Simulation summary

An O atom (neighbours Zn at 1.91 Å (which has 4 O), In at 2.10 Å (5 O), Zn at 2.10 Å (4 O), In at 2.22 Å (5 O)) in low-density a-InGaZnO4 (ρ = 5.24 g/cm³) (quenched sample no. 4, free of defects, convolved with a 1 eV broadening function, energies calibrated on the observed peak of ZnO) was studied in LAK with a full core hole on r²SCAN geometries (remark: not checked against measurements; a learned potential made the glass), where its O K-edge XAS peak cross-section (1st of 3 peaks) equals 1.00 Mb, its O K-edge absorption cross section at the 2nd of 3 peaks equals 0.83 Mb and its O K-edge XANES intensity at the top of peak 3 of 3 (as a cross section) equals 0.41 Mb. Within LAK with a full core hole on r²SCAN geometries, an O atom (neighbours In at 2.09 Å (which has 5 O), In at 2.12 Å (4 O), In at 2.23 Å (6 O), In at 2.47 Å (7 O); 2.52 Å from the defect) at an O vacancy (charge 0; the missing O was bonded to 3 In; nearest metals In at 1.8 Å, In at 1.9 Å, In at 2.5 Å, In at 3.2 Å and Zn at 3.5 Å) in amorphous In-Ga-Zn oxide (In:Ga:Zn = 2:1:2) (1 eV broadening, energy scale calibrated to ZnO's measured peak) (remark: not checked against measurements; a learned potential made the glass) is found to have an O K-edge XAS peak cross-section (1st of 3 peaks) of 0.99 Mb, an O K-edge absorption cross section at the 2nd of 3 peaks of 0.61 Mb and an O K-edge XANES intensity at the top of peak 3 of 3 (as a cross section) of 0.38 Mb. An O atom (neighbours Zn at 1.94 Å (which has 4 O), Zn at 1.94 Å (4 O), Zn at 1.94 Å (4 O), Zn at 2.27 Å (5 O)) in a-InGaZnO (In:Ga:Zn = 1:1:4) (quenched sample no. 3, free of defects, convolved with a 1 eV broadening function, energies calibrated on the observed peak of ZnO) was studied in r²SCAN with a full core hole (remark: not checked against measurements; a learned potential made the glass), where its O K-edge XAS peak cross-section (1st of 2 peaks) equals 0.78 Mb and its O K-edge absorption cross section at the 2nd of 2 peaks equals 0.90 Mb. Within r²SCAN with half a core hole, an O atom (neighbours Zn at 1.89 Å (which has 4 O), Zn at 1.96 Å (4 O), In at 2.09 Å (5 O), Zn at 2.19 Å (5 O); 2.5 Å from the defect) at an O vacancy (charge +2; the missing O was bonded to 3 In and 1 Zn; nearest metals In at 2.1 Å, In at 2.4 Å, Zn at 2.5 Å, In at 2.8 Å and Zn at 3.1 Å) in a-InGaZnO (In:Ga:Zn = 2:1:1) (broadening width 1 eV, energies corrected to reproduce the experimental peak in ZnO) (remark: not checked against measurements; a learned potential made the glass; includes a lasting rearrangement of the glass) is found to have an O K-edge XAS peak cross-section (1st of 5 peaks) of 1.00 Mb, an O K-edge absorption cross section at the 2nd of 5 peaks of 1.06 Mb, an O K-edge XANES intensity at the top of peak 3 of 5 (as a cross section) of 0.59 Mb, a photoabsorption cross-section σ at O K-edge peak 4 of 5 of 0.55 Mb and a photoabsorption cross-section σ at O K-edge peak 5 of 5 of 0.50 Mb. An O atom (neighbours In at 2.11 Å (which has 5 O), In at 2.15 Å (5 O), In at 2.18 Å (6 O), In at 2.35 Å (6 O)) in a-InGaZnO (In:Ga:Zn = 10:1:1) (quenched sample no. 4, free of defects, convolved with a 1 eV broadening function, energies calibrated on the observed peak of ZnO) was studied in r²SCAN with half a core hole (remark: not checked against measurements; a learned potential made the glass), where its O K-edge XAS peak cross-section (1st of 2 peaks) equals 0.94 Mb and its O K-edge absorption cross section at the 2nd of 2 peaks equals 1.01 Mb. Within r²SCAN with a full core hole, an O atom (neighbours Ga at 1.86 Å (which has 5 O), Ga at 1.87 Å (4 O), In at 2.18 Å (5 O)) in a-InGaZnO (In:Ga:Zn = 1:3:2) (quenched sample no. 3, free of defects, convolved with a 1 eV broadening function, energies calibrated on the observed peak of ZnO) (remark: not checked against measurements; a learned potential made the glass) is found to have an O K-edge XAS peak cross-section (1st of 3 peaks) of 1.00 Mb, an O K-edge absorption cross section at the 2nd of 3 peaks of 0.70 Mb and an O K-edge XANES intensity at the top of peak 3 of 3 (as a cross section) of 0.65 Mb. Within r²SCAN with half a core hole, an O atom (neighbours Ga at 1.81 Å (which has 4 O), Ga at 1.87 Å (4 O), Zn at 1.95 Å (4 O)) in a-InGaZnO (In:Ga:Zn = 4:1:1) (quenched sample no. 2, free of defects, convolved with a 1 eV broadening function, energies calibrated on the observed peak of ZnO) (remark: not checked against measurements; a learned potential made the glass) is found to have an O K-edge XANES peak cross-section (only peak) of 1.47 Mb. An O atom (neighbours Ga at 1.87 Å (which has 4 O), Zn at 1.96 Å (4 O), Zn at 2.04 Å (4 O), In at 2.17 Å (5 O)) in a-InGaZnO (In:Ga:Zn = 3:1:2) (quenched sample no. 1, free of defects, convolved with a 1 eV broadening function, energies calibrated on the observed peak of ZnO) was studied in r²SCAN with a full core hole (remark: not checked against measurements; a learned potential made the glass), where its O K-edge XAS peak cross-section (1st of 2 peaks) equals 0.97 Mb and its O K-edge absorption cross section at the 2nd of 2 peaks equals 1.01 Mb. The mean spectrum of 8 random O atoms in amorphous In-Zn-O with In:Zn = 1:3 (quenched sample no. 3, free of defects, convolved with a 1 eV broadening function, energies calibrated on the observed peak of ZnO) was studied in r²SCAN with half a core hole (remark: not checked against measurements; a learned potential made the glass), where its O K-edge XANES peak cross-section (only peak) equals 1.05 Mb.